Simulation summary

## (100)-oriented ZnAgSrSi$_{2}$ surface (space group I-4m2, tetragonal), 8.5-Å-thick slab
OFR2 results
electronic density of states near the Fermi level (within about 0.2 eV): 0.364 states/eV per atom

## ZnSnBi2 (space group I-42d)
DFT-PBEsol results
electronic density of states near the Fermi level (within about 0.2 eV): 0.105 states/eV per atom
modulus of rigidity (Hill average): 15.75 GPa
Young's modulus (Voigt–Reuss–Hill average): 41.76 GPa
c$_{11}$: 53.13 GPa
c$_{12}$: 33.39 GPa
c$_{13}$: 32.82 GPa